Calculated properties

Task: estimate the PBEsol, with HSE06's band energies result for SnP2S6 (R3).
Answer: p-type Seebeck coefficient magnitude predicted by that model for 10¹⁸ carriers/cm³ 610 μV K⁻¹ and hole DOS effective mass from the HSE06 band structure 4.38 m_e